With PBEsol, we obtain for orthorhombic CoCu2O3 (Cmmm) (remark: not the ground state; doubtful) a spin polarization near the Fermi level of -19.45 %.

Calculations on rock-salt HgSe (Fm-3m) (at 4.5 GPa) with HSE12s yield a density of states within about 0.2 eV of the Fermi energy of 0.367 states/eV per atom and an average vF of 6.933 10⁵ m/s.

Calculations on trigonal Hf3S7SeZr (P3m1) with PET-OMat-S+D3(BJ) (machine-learned potential) yield a G_VRH of 28.52 GPa, an isotropic Young's modulus in the Voigt–Reuss–Hill (VRH) scheme of 69.60 GPa, a C11 of 132.9 GPa, a C12 of 28.77 GPa, a C13 of 10.67 GPa and a C33 of 51.47 GPa.

With PBEsol, we obtain for orthorhombic BaNiO2 (Cmcm) (biaxially strained by +1.6% in the (100) plane) (remark: doubtful) an electron effective mass of 1.34 m₀.

With HSE06, we obtain for monoclinic CaSe2 (C2/c) a calculated Eg^dir of 1.406 eV and a directional harmonic mean hole mass ⟨1/mh*⟩⁻¹ of 0.901 m₀.

With r²SCAN, we obtain for cubic LaNa2O6Ru (Fm-3m) a ΔEf of -1.8 eV per atom.

Calculations on tetragonal Na2SiTe4Zn (I-4) (at 2 GPa) with DD-RSH-CAM yield a calculated VBM–CBM gap of 2.0 eV.

Calculations on CoAl2 (Fm-3m) with PET-OMat-S (machine-learned potential) yield an average volume per atom of 15 Å³ per atom.

With HSE06@PBE, we obtain for Li2CN2 (I4/mmm) a calculated Eg^dir of 4.828 eV.

With vdW-DF2, we obtain for tetragonal Ga4Ge2La2Ni (I4/mmm) a density of states within about 0.2 eV of the Fermi energy of 0.539 states/eV per atom.

With MACE-MPA-0 (machine-learned potential), we obtain for Hf5Ga2Si3 (R-3m) a C44 of 85.70 GPa, a Voigt-Reuss-Hill Poisson ratio ν_VRH of 0.331, a longitudinal acoustic velocity (polycrystalline average) of 4.015 km/s, a transverse wave speed cT in a polycrystalline solid of 2.017 km/s and a Debye temperature derived from elastic moduli of 248.5 K.

With PBEsol+DMFT, we obtain for Ta3TiMn8Al4 (Pm-3m) a highest long-lived on-site d-electron moment in the paramagnetic (PM) phase of 1.032 μ_B, a largest equal-time local magnetic moment of any d shell of 2.150 μ_B and a quasiparticle mass enhancement factor m*/mb of 2.192.